Within PBEsol, the band of the O-H stretch of hydrogen-bonded OH bonded to two Al (the higher in wavenumber of 2 such; one mode per cell) at the reacting site before the step O-H* + O-Hf(OH)3* → (O)2Hf(OH)2* + H2O (earlier: HfCl4 binds at O-H and loses Cl as HCl, then H2O replaces the grafted group's Cl with OH, releasing HCl (three times)) on hydroxylated alpha-Al₂O₃ (0001) carrying 15.3 × 10¹⁴ bridging OH/cm² (1.4 nm² cell) (remark: not checked against measurements) is found to have an out-of-plane IR intensity per cell of 140 km/mol.
Within r2SCAN+rVV10, the band of the Hf-O stretch of OH bonded to three Hf (the lower in wavenumber of 2 such; one mode per cell) at the reacting site before the step O-H* + O-HfCl3* → (O)2HfCl2* + HCl (earlier: HfCl4 binds at O-H and loses Cl as HCl; one surface proton had also moved) on (001) facet of monoclinic HfO₂ hydroxylated to 7.6 bridging OH sites per nm² (1.1 nm² cell) (remark: not checked against measurements; less sure, as it couples to atoms that were held) is found to have an out-of-plane IR intensity per cell of 7.1 km/mol.
Within rev-vdW-DF2, the band of the C-C stretch of CH3 bonded to C (mixed with the twist of SiH2 bonded to N and O; Si-N stretch of NH bonded to C and Si; the 3rd highest in wavenumber of 4 such; one mode per cell) at the reacting site before the step O-SiH2(NHtBu)* + H2O → O-SiH2(OH)* + tBuNH2 (earlier: SiH2(NHtBu)2 binds at O-H and loses NHtBu as tBuNH2) on InGaZnO₄ (amorphous, surface OH: 6.9 nm⁻²) (1.2 nm² cell) (remark: not checked against measurements; one small patch, and a learned potential made the glass) is found to have an out-of-plane IR intensity per cell of 4.2 km/mol.
Within rev-vdW-DF2, the band of the bend of NH bonded to two Si (mixed with the antisymmetric Si-N stretch of NH bonded to two Si; one mode per cell) at the reacting site after the step N-H* + Hf(OMe)4 → N-Hf(OMe)3* + MeOH on NH₂/NH-terminated β-Si₃N₄(0001) (6.0 NH₂ nm⁻², 6.0 NH nm⁻²) (1.5 nm² cell) (remark: not checked against measurements; the product may have lower forms) is found to have an out-of-plane IR intensity per cell of 12 km/mol.
The band of the rock of SiH3 bonded to C (mixed with the motion of the slab's own bonds; skeletal bend at C bonded to four Si; the lower in wavenumber of 2 such; one mode per cell) at the reacting site after the step SiH4(g) → SiH3* + H* (at the two atoms of one dimer (bare Si and bare C)) on bare Si(001)-2×1 (2.4 nm² cell) was studied in PBEsol (remark: not checked against measurements; another conformer than in r2SCAN+rVV10; the product may have lower forms), where its out-of-plane IR intensity per cell equals 0.0 km/mol.
Within PBEsol, the band of the O-H stretch of hydrogen-bonded OH bonded to Si (one mode per cell) at the reacting site after the step O-H* + Hf(OEt)4 → O-Hf(OEt)3* + EtOH on hydroxylated (101) face of α-cristobalite SiO₂ with 4.9 OH nm⁻² present as single silanols (1.6 nm² cell) (remark: not checked against measurements; the product may have lower forms) is found to have an out-of-plane IR intensity per cell of 410 km/mol.
The band of the antisymmetric deformation of CH3 bonded to N (3 modes per cell) at the reacting site after the step SiMe3(NMe2) → SiMe3* + NMe2* on bare InP(110) (1.5 nm² cell) was studied in rev-vdW-DF2 (remark: not checked against measurements; the product may have lower forms), where its out-of-plane IR intensity per cell equals 3.3 km/mol.
The band of the Mo-O stretch of O bonded to Mo and Zn (one mode per cell) at the reacting site after the step MoO2Cl2 → MoO2Cl* + Cl* on bare (101̄0) surface of wurtzite ZnO (1.3 nm² cell) was studied in PBEsol (remark: not checked against measurements; the product may have lower forms; rough, from few k-points), where its infrared band strength per cell, summed over the two in-plane axes equals 440 km/mol.
Within r2SCAN+rVV10, the band of the wag of CH2 bonded to C and Ru (2 modes per cell) at the reacting site after the step Ru(dmbd)(CO)3 → Ru(dmbd)(CO)2* + CO* (dmbd = 2,3-dimethylbutadiene) on clean Al(111) (1.1 nm² cell) (remark: not checked against measurements; the product may have lower forms) is found to have an out-of-plane IR intensity per cell of 0.7 km/mol.
The band of the antisymmetric C-H stretch of CH3 bonded to Si (2 modes per cell) at the reacting site after the step SiHMe3 → SiMe3* + H* on clean Ru(0001) (1.0 nm² cell) was studied in rev-vdW-DF2 (remark: not checked against measurements; the product may have lower forms), where its out-of-plane IR intensity per cell equals 2.4 km/mol.
The band of the O-H stretch of weakly hydrogen-bonded OH bonded to two Zr (one mode per cell) at the reacting site after the step O-H* + HfCl4 → O-HfCl3* + HCl on (1̄11) facet of monoclinic ZrO₂ hydroxylated to 4.5 bridging OH sites per nm² (1.3 nm² cell) was studied in PBEsol (remark: not checked against measurements; the product may have lower forms), where its out-of-plane IR intensity per cell equals 11 km/mol.
Within rev-vdW-DF2, the band of the wag of NH2 bonded to Al (mixed with the torsion of NH2 bonded to Al; 5 modes per cell) at the reacting site before the step N-H* + HfCl4 → N-HfCl3* + HCl on AlN(10-10), with one NH2 on each top Al and one H on each top N (0.9 nm² cell) (remark: not checked against measurements) is found to have an out-of-plane IR intensity per cell of 1.0 km/mol.
The band of the rock of CH3 bonded to Mo and Si (mixed with the rock of CH3 bonded to Si; the highest in wavenumber of 3 such; one mode per cell) at the reacting site after the step SiMe3(NMe2) → SiMe3* + NMe2* on clean Mo(110) (1.1 nm² cell) was studied in PBEsol (remark: not checked against measurements; the product may have lower forms), where its out-of-plane IR intensity per cell equals 20 km/mol.
Within PBEsol, the band of the torsion of OH bonded to Ga (mixed with the Ga-O stretch of OH bonded to Ga; the highest in wavenumber of 4 such; one mode per cell) on GaN(0001), with OH on three in four of the top Ga atoms and H2O on the rest (1.0 nm² cell) (remark: not checked against measurements; the slab has an unscreened polarization field; another conformer than in r2SCAN+rVV10; rough, from few k-points) is found to have an infrared band strength per cell, summed over the two in-plane axes of 31 km/mol.
Within r2SCAN+rVV10, the band of the bend of OH bonded to Hf and Si (2 modes per cell) at the reacting site after the step O-H* + HfCl4 → O-HfCl3* + HCl on OH-terminated 4H-SiC(0001) (one OH per surface Si atom) (1.0 nm² cell) (remark: not checked against measurements; an idealized termination; the product may have lower forms) is found to have an out-of-plane IR intensity per cell of 170 km/mol.
The band of the Si-H stretch of SiH bonded to Ge and two Si (one mode per cell) at the reacting site after the step Si2H6(g) → Si2H5* + H* (at the two atoms of one dimer (bare Si and bare Si)) on clean Si0.75Ge0.25(001)-2×1 (2.4 nm² cell) was studied in r2SCAN+rVV10 (remark: not checked against measurements; the product may have lower forms), where its out-of-plane IR intensity per cell equals 10 km/mol.